{"compound": "Mg2ZnO3", "space_group": "Cc", "system": "(001) biaxial strain, ε = -2.4%", "method": "PET-OMat-S (machine-learned potential)", "energy relative to the unstrained structure [meV per atom]": 10.92, "mean biaxial stress (tension positive) [GPa]": -6.082}
{"compound": "MgAg2Al2", "space_group": "C2/m", "system": "(001) biaxial strain, ε = +2.4%", "method": "r²SCAN", "remark": "doubtful", "energy relative to the unstrained structure [meV per atom]": 6.232}
{"compound": "BaSrLaRuO6", "space_group": "R3", "system": "+1.5% uniaxial deformation along [11-20]", "method": "MACE-MPA-0 (machine-learned potential)", "remark": "not the ground state", "energy relative to the unstrained structure [meV per atom]": 1.226, "σ (uniaxial, tension positive) [GPa]": 1.642}
{"compound": "c-boron nitride", "system": "-1.5% [111] uniaxial strain, lateral dimensions fixed", "method": "r²SCAN", "energy relative to the unstrained structure [meV per atom]": 4.544, "σ (uniaxial, tension positive) [GPa]": -15.97}
{"compound": "YScInN3", "space_group": "Imm2", "system": "(001) biaxial strain, ε = -1.5%", "method": "r²SCAN", "energy relative to the unstrained structure [meV per atom]": 7.679, "mean biaxial stress (tension positive) [GPa]": -6.184}
{"compound": "NaRa2O6Br", "space_group": "Fm-3m", "system": "(001) biaxial strain, ε = -0.5%", "method": "r²SCAN", "energy relative to the unstrained structure [meV per atom]": 0.348, "mean biaxial stress (tension positive) [GPa]": -0.765}
{"compound": "Y2IrSi", "space_group": "Amm2", "system": "-2% uniaxial deformation along [001]", "method": "PET-OMat-S (machine-learned potential)", "energy relative to the unstrained structure [meV per atom]": 1.863, "σ (uniaxial, tension positive) [GPa]": -1.316}
{"compound": "CaCdZn2S4", "space_group": "Amm2", "system": "+1.5% [100] uniaxial strain, lateral dimensions fixed", "method": "GGA-PBEsol", "energy relative to the unstrained structure [meV per atom]": 1.485, "σ (uniaxial, tension positive) [GPa]": 1.367}
{"compound": "CsSiS3", "space_group": "P-1", "system": "-0.75% uniaxial strain along [100]", "method": "optB88-vdW", "energy relative to the unstrained structure [meV per atom]": 0.387, "σ (uniaxial, tension positive) [GPa]": -0.571}
{"compound": "2H-tin disulfide", "system": "(0001) plane strained biaxially by -4.5%, remaining dimensions unchanged", "method": "PET-MAD-S 1.6+D3(BJ) (machine-learned potential)", "energy relative to the unstrained structure [meV per atom]": 55.69, "mean biaxial stress (tension positive) [GPa]": -9.502}
{"compound": "akimotoite (magnesium metasilicate)", "system": "+3% uniaxial deformation along [0001]", "method": "GGA-PBEsol", "energy relative to the unstrained structure [meV per atom]": 7.550, "σ (uniaxial, tension positive) [GPa]": 9.419}
{"compound": "Ca3AlO", "space_group": "Pm-3m", "system": "+0.5% uniaxial strain along [110]", "method": "SOGGA", "remark": "doubtful: the k-mesh, or the interpolation on it, may be too coarse", "energy relative to the unstrained structure [meV per atom]": 0.122, "σ (uniaxial, tension positive) [GPa]": 0.464}